Simulation summary

Si: silicon with 1 C, 2 N and 1 H added, and 1 Si removed, in charge state +1, structure 55acca was studied in DFT (r2SCAN), where its E − E_start equals -0.69 eV.